{"formula": "Ag1 Cu3 P10 Sn1", "sg": "R3m", "case": "temperature: 600, bands: hse06, carriers: electrons, doping: 19", "xc": "strained cells' levels (r2SCAN, without spin-orbit coupling)", "conduction-band deformation potential [eV]": 2.1}
{"formula": "Sb2 Zn1", "sg": "Pna21", "case": "temperature: 600, bands: hse06, carriers: electrons, doping: 19", "xc": "strained cells' levels (r2SCAN, without spin-orbit coupling)", "conduction-band deformation potential [eV]": 1.5}
{"formula": "Ag1 P3 Si2", "sg": "Cc", "case": "temperature: 600, bands: hse06, carriers: electrons, doping: 19", "xc": "strained cells' levels (r2SCAN, without spin-orbit coupling)", "conduction-band deformation potential [eV]": 2.4}
{"formula": "ordered CdSb0.5As0.5", "sg": "Pca21", "xc": "strained cells' levels (r2SCAN, without spin-orbit coupling)", "conduction-band deformation potential [eV]": 2.7}
{"formula": "Cd3 S1 Te2", "sg": "P3m1", "xc": "strained cells' levels (r2SCAN, without spin-orbit coupling)", "conduction-band deformation potential [eV]": 3.3}
{"formula": "B1 N3 Sr3", "sg": "P4/mmm", "case": "temperature: 900, bands: hse06, carriers: electrons, doping: 19", "xc": "strained cells' levels (r2SCAN, without spin-orbit coupling)", "conduction-band deformation potential [eV]": 1.2}
{"formula": "sulvanite-type copper vanadium telluride", "sg": "P-43m", "case": "temperature: 600, bands: hse06, carriers: electrons, doping: 19", "xc": "strained cells' levels (r2SCAN, without spin-orbit coupling)", "conduction-band deformation potential [eV]": 1.3}
{"formula": "TlW3Re3Se8", "sg": "R3", "case": "temperature: 900, bands: hse06, carriers: electrons, doping: 19", "xc": "strained cells' levels (r2SCAN, without spin-orbit coupling)", "conduction-band deformation potential [eV]": 0.7}
{"formula": "Ag1 In1 Si1 Te4", "sg": "I-4", "case": "temperature: 900, bands: hse06, carriers: electrons, doping: 19", "xc": "strained cells' levels (r2SCAN, without spin-orbit coupling)", "conduction-band deformation potential [eV]": 1.1}
{"formula": "ordered Mg0.75Zn0.25Sb", "sg": "P21", "case": "temperature: 300, bands: hse06, carriers: electrons, doping: 19", "xc": "strained cells' levels (r2SCAN, without spin-orbit coupling)", "conduction-band deformation potential [eV]": 0.6}
{"formula": "Bi1 Ga3 In1 K1 Na3 Sb15", "sg": "Pm", "xc": "strained cells' levels (r2SCAN, without spin-orbit coupling)", "conduction-band deformation potential [eV]": 3.0}
{"formula": "Ga1 O6 Rh3", "sg": "R3", "case": "temperature: 900, bands: hse06, carriers: electrons, doping: 19", "xc": "strained cells' levels (r2SCAN, without spin-orbit coupling)", "conduction-band deformation potential [eV]": 5.5}
{"formula": "Bi1 Cd1 I2", "sg": "P-3m1", "case": "temperature: 600, bands: hse06, carriers: electrons, doping: 19", "xc": "strained cells' levels (r2SCAN, without spin-orbit coupling)", "conduction-band deformation potential [eV]": 1.3}
{"formula": "Au3 Cu3 Ta2 Te8", "sg": "R3m", "case": "temperature: 600, bands: hse06, carriers: electrons, doping: 19", "xc": "strained cells' levels (r2SCAN, without spin-orbit coupling)", "conduction-band deformation potential [eV]": 0.7}
{"formula": "Be1 Sb4 Zn1", "sg": "P41", "case": "temperature: 600, bands: hse06, carriers: electrons, doping: 19", "xc": "strained cells' levels (r2SCAN, without spin-orbit coupling)", "conduction-band deformation potential [eV]": 0.8}
{"formula": "ordered Hg0.125Cd0.875S2", "sg": "R-3", "case": "temperature: 900, bands: hse06, carriers: electrons, doping: 19", "xc": "strained cells' levels (r2SCAN, without spin-orbit coupling)", "conduction-band deformation potential [eV]": 3.6}
{"formula": "CdSb2", "sg": "Pna21", "case": "temperature: 900, bands: hse06, carriers: electrons, doping: 19", "xc": "strained cells' levels (r2SCAN, without spin-orbit coupling)", "conduction-band deformation potential [eV]": 1.5}
{"formula": "In1 O6 Sb1 Zn2", "sg": "R3", "case": "temperature: 300, bands: hse06, carriers: electrons, doping: 19", "xc": "strained cells' levels (r2SCAN, without spin-orbit coupling)", "conduction-band deformation potential [eV]": 6.5}
{"formula": "Ga12 Hg1 P4 Rb4 Sb6", "sg": "I-43m", "case": "temperature: 900, bands: hse06, carriers: electrons, doping: 19", "xc": "strained cells' levels (r2SCAN, without spin-orbit coupling)", "conduction-band deformation potential [eV]": 2.2}
{"formula": "Ba1 Bi2 Li6 Te1", "sg": "R3m", "case": "temperature: 600, bands: hse06, carriers: electrons, doping: 19", "xc": "strained cells' levels (r2SCAN, without spin-orbit coupling)", "conduction-band deformation potential [eV]": 1.9}
{"formula": "Au1 Bi8 Co9 Hf4 Sn2 Zr6", "sg": "P-4", "case": "temperature: 900, bands: hse06, carriers: electrons, doping: 19", "xc": "strained cells' levels (r2SCAN, without spin-orbit coupling)", "conduction-band deformation potential [eV]": 0.4}
{"formula": "Si2Te3 (disilicon tritelluride)", "sg": "C2/c", "xc": "strained cells' levels (r2SCAN, without spin-orbit coupling)", "conduction-band deformation potential [eV]": 1.0}
{"formula": "ordered Cd0.5Zn0.5Sb2", "sg": "P212121", "case": "temperature: 600, bands: hse06, carriers: electrons, doping: 19", "xc": "strained cells' levels (r2SCAN, without spin-orbit coupling)", "conduction-band deformation potential [eV]": 1.4}
{"formula": "Ba1 O9 Pb2 Rb2 U1", "sg": "P-3c1", "case": "temperature: 900, bands: hse06, carriers: electrons, doping: 19", "xc": "strained cells' levels (r2SCAN, without spin-orbit coupling)", "conduction-band deformation potential [eV]": 6.4}
{"formula": "Al1 Ga1 In2 Si1 Te4", "sg": "P-3m1", "xc": "strained cells' levels (r2SCAN, without spin-orbit coupling)", "conduction-band deformation potential [eV]": 2.3}
{"formula": "Ba1 Bi1 K1 O7 U1", "sg": "Ama2", "xc": "strained cells' levels (r2SCAN, without spin-orbit coupling)", "conduction-band deformation potential [eV]": 2.5}
{"formula": "ordered Mg0.5Cd0.5Sb", "sg": "P212121", "case": "temperature: 300, bands: hse06, carriers: electrons, doping: 19", "xc": "strained cells' levels (r2SCAN, without spin-orbit coupling)", "conduction-band deformation potential [eV]": 1.4}
{"formula": "Cu1 Hf1 Rb1 S3", "sg": "Cmcm", "case": "temperature: 900, bands: hse06, carriers: electrons, doping: 19", "xc": "strained cells' levels (r2SCAN, without spin-orbit coupling)", "conduction-band deformation potential [eV]": 1.2}
{"formula": "GeSbS", "sg": "Pnna", "case": "temperature: 600, bands: hse06, carriers: electrons, doping: 19", "xc": "strained cells' levels (r2SCAN, without spin-orbit coupling)", "conduction-band deformation potential [eV]": 2.9}
{"formula": "HgTe6", "sg": "C2", "case": "temperature: 300, bands: hse06, carriers: electrons, doping: 19", "xc": "strained cells' levels (r2SCAN, without spin-orbit coupling)", "conduction-band deformation potential [eV]": 1.7}
{"formula": "Zn3TeSe2", "sg": "Cc", "xc": "strained cells' levels (r2SCAN, without spin-orbit coupling)", "conduction-band deformation potential [eV]": 6.6}
{"formula": "ordered RbNaSnSbBr0.5Cl0.5", "sg": "R3m", "xc": "strained cells' levels (r2SCAN, without spin-orbit coupling)", "conduction-band deformation potential [eV]": 2.1}